Calculated properties

When a surface O atom (bonded to 2 La, and to Zr of the adsorbate; 0.2 Å below the adsorbate-free surface's top heavy atom) beside the adsorbed product of the step O-H* + Zr(NEtMe)4 → O-Zr(NEtMe)3* + HNEtMe on hydroxylated hexagonal La₂O₃(0001) (10.0 OH/nm²) (0.83 nm⁻² coverage) is calculated with PBEsol ΔSCF on r2SCAN+rVV10 geometries (remark: its lab check passed, but had no case like this; one of several forms of this termination; the surface is metastable, as it has a lower form; the substrate's O line converged slowly; the product may have lower forms; a little less sure, as it converged slowly), the ΔE_B(O 1s) relative to the substrate line is 0.54 eV.